When Ti7Ru10Si3 [R-3m, No. 166] (spin-unpolarized) is calculated with r2SCAN, the average volume per atom is 13.7 Å³/atom.